[MS-B86bl] Mn2CrGeS6 (R3), neutral Ge interstitial, 30-atom cell: DOS within ~0.4 eV of E_F = 0.414 states/eV per atom, near-E_F spin polarization = -25.21 %, total spin magnetic moment of the cell = 21.12 Bohr magnetons, largest local spin magnetic moment μ_spin = 3.330 Bohr magnetons
[r²SCAN+rVV10] CaBe2Ge2-type ThCo₂P₂: DOS within ~0.4 eV of E_F = 0.347 states/eV per atom, near-E_F spin polarization = 6.04 %, largest local spin magnetic moment μ_spin = 0.924 Bohr magnetons
[r²SCAN+D3(BJ)] Bi₃Se₄ (R-3m), Ti_{Bi} defect (site 1 of 2), on 1 of 12 sublattice sites: DOS within ~0.4 eV of E_F = 0.464 states/eV per atom, near-E_F spin polarization = 20.57 %, total spin magnetic moment of the cell = 1.881 Bohr magnetons, largest local spin magnetic moment μ_spin = 1.336 Bohr magnetons
[vdW-DF] Ba₃Mg₂In₇ (C2/m): DOS within ~0.4 eV of E_F = 0.463 states/eV per atom
[r²SCAN+SOC] Sr₃Pd₃GaSn₂ (Amm2) (remark: doubtful): DOS within ~0.4 eV of E_F = 0.419 states/eV per atom
[LDA] Mg₂Ga (P-62m), Pb_{Mg} defect (13-fold site), on 1 of 18 sublattice sites (remark: doubtful): DOS within ~0.4 eV of E_F = 0.333 states/eV per atom
[PBEsol] Ca₂MnBiO₆ (C2/m): DOS within ~0.4 eV of E_F = 0.219 states/eV per atom, near-E_F spin polarization = 18.48 %, largest local spin magnetic moment μ_spin = 2.618 Bohr magnetons
[BEEF-vdW] SrIrZnO₅ (C2/c), Ga_{Zn} defect, on 1 of 4 sublattice sites: DOS within ~0.4 eV of E_F = 0.564 states/eV per atom, near-E_F spin polarization = -10.27 %, total spin magnetic moment of the cell = 5.193 Bohr magnetons, largest local spin magnetic moment μ_spin = 1.060 Bohr magnetons
[r²SCAN+SOC] NiCu5Al2 (Fddd): DOS within ~0.4 eV of E_F = 0.360 states/eV per atom
[rev-vdW-DF2] RhSb₃Se₄S₄ (C2/m): DOS within ~0.4 eV of E_F = 0.399 states/eV per atom, alloy formation enthalpy from the R-3m parent compounds RhSb₃S₈ and RhSb₃Se₈ = 4.530 meV per atom
[PBEsol] SrRuIrGa₂ (I-4m2), neutral Ga_{Ru} defect, 25-atom supercell (remark: doubtful: the average over energy may be far from the value at the Fermi level itself, and can even change the other way): DOS within ~0.4 eV of E_F = 0.549 states/eV per atom
[HSE06] MgCuIn₄ (I4/mcm): DOS within ~0.4 eV of E_F = 0.250 states/eV per atom
[AM05] Nb6CN2 (P312), As substituting for N (site 2 of 2), 1 in 6: DOS within ~0.4 eV of E_F = 0.432 states/eV per atom
[rMS-RPBEl] MgLa₂N₂ (I4/mmm), Fe_{Mg} defect, on 1 of 5 sublattice sites: DOS within ~0.4 eV of E_F = 0.331 states/eV per atom, near-E_F spin polarization = -5.24 %, total spin magnetic moment of the cell = 2.679 Bohr magnetons, largest local spin magnetic moment μ_spin = 2.619 Bohr magnetons
[r2SCAN] W₂AgCuAl₈ (P312), neutral v_{W} defect (next to 3 Ag and 9 Al), 36-atom supercell: DOS within ~0.4 eV of E_F = 0.425 states/eV per atom
[PBEsol] Ir₄ZnSn₇ (Amm2), middle pair: DOS within ~0.4 eV of E_F = 0.521 states/eV per atom
[LDA] Nb6Mo5Al (C2/m), Zr substituting for Nb (next to 2 Al, 6 Mo and 6 Nb), 1 in 12: DOS within ~0.4 eV of E_F = 0.689 states/eV per atom
[N12] Ag₃CuIn₈ (P422), neutral v_{Ag} defect (site 3 of 3), 24-atom supercell: DOS within ~0.4 eV of E_F = 0.412 states/eV per atom
[PBEsol] Ta4CoP (I422), neutral P vacancy, 24-atom cell: DOS within ~0.4 eV of E_F = 0.878 states/eV per atom
[r²SCAN+SOC] Cu₂HfAs₂ (P-3m1), Si_{As} defect, on 1 of 18 sublattice sites: DOS within ~0.4 eV of E_F = 0.149 states/eV per atom
[rVV10] TaNbCSe₂ (Cm): DOS within ~0.4 eV of E_F = 0.256 states/eV per atom, alloy formation enthalpy from the R-3m parent compounds Nb₂CSe₂ and Ta₂CSe₂ = -3.245 meV per atom
[SOGGA] Sn3SiGe (Imma): DOS within ~0.4 eV of E_F = 0.134 states/eV per atom, alloy formation enthalpy from the Imma parent compounds Sn₃Si₂ and Sn₃Ge₂ = 3.926 meV per atom
[HSE06] LiBa₃Nb₂O₉ (P-3m1), neutral v_{Ba} defect (site 1 of 2), 45-atom supercell: DOS within ~0.4 eV of E_F = 0.521 states/eV per atom
[HSE06] TaWSe₂Te₂ (P3m1), Cl_{Se} defect (site 2 of 4), on 1 of 12 sublattice sites: DOS within ~0.4 eV of E_F = 0.313 states/eV per atom